Simulation summary

## TiSn3C4 (space group R3m)
GGA-PBEsol results
remark: doubtful
electron band mass: 0.59 mₑ

## Ca2IO6Rb (space group R-3)
GGA-PBEsol results
average electronic part of the relative permittivity: 3.252
long-wavelength refractive index n_∞ averaged over polarisation directions: 1.803
optical birefringence (extraordinary minus ordinary): 0.056